Simulation summary

Calculations on tetragonal F4Ge7S12 in P-4 with r2SCAN+rVV10 yield a magnetic moment of 0.00 μB per atom.
With r2SCAN+rVV10, we obtain for berlinite (AlO4P) in P3221 a shear modulus of 33 GPa and a Young's modulus of 77 GPa. Experiment gives AlO4P (P3221) a shear modulus of 33 GPa (berlinite, 298 K, isotropic average, constant electric field).